Formula & Case & Theory & Remark & Result \\
\hline
amorphous SiO2 surface with a Si-CH3 density of 4.1 nm⁻² & reaction MoOCl4 → MoOCl3* + Cl* (opening one of the surface's Si-O bonds), slab cell with a surface area of 1.45 nm² & rev-vdW-DF2//r2SCAN+rVV10 & r2SCAN+rVV10 missed its lab check on barriers; a higher saddle may lie on the way; may include the release of crowding strain; one patch of a glass that a learned potential made; the slab may have a lower form & activation barrier (from the adsorbed state) 1.30 eV; transition-state energy (relative to the separated reactants) 0.79 eV \\
Si(111) covered by 1 ML Cl (one per top Si atom) & etch step (*Si)3SiCl + HF(g) → (*Si)2SiClF + *SiH (HF breaking the Si-Si back bond), A = 1.15 nm² per surface cell & rev-vdW-DF2//r2SCAN+rVV10 & r2SCAN+rVV10 missed its lab check on barriers; a higher saddle may lie on the way; other bonds change too & activation barrier (from the adsorbed state) 2.19 eV; transition-state energy (relative to the separated reactants) 2.06 eV; reverse barrier 1.80 eV \\